First-principles data

trigonal Cd₂HgF₆ (space group P-3m1, No. 164) / PBEsol / electron band mass 0.37 mₑ
ilmenite CdSnO3 (space group R-3), +1.6% uniaxial strain along [0001] / PBEsol / electron band mass 0.16 mₑ
SrAl2SnO6 (space group R32) / PBE / electron band mass 0.25 mₑ
AlGaO3 (space group R3c), +3.6% biaxial strain in the (0001) plane / r2SCAN / electron band mass 0.32 mₑ